Calculated properties

According to LDA on r²SCAN+rVV10 geometries, a shorted capacitor of polar (Pca21) Hf0.5Zr0.5O2 (001) between W(110) electrodes (8 cation planes thick, ordered alloy, bcc W strained to fit the film, abrupt single-domain model, polarization counted from cubic fluorite, polarized from bottom to top, with one added H atom between cation planes 7 and 8 from the bottom, one per 79 Å², neutral cell) (remark: not checked against measurements) has an energy to add one H relative to H2 at 0 K, uncorrected of 0.45 eV.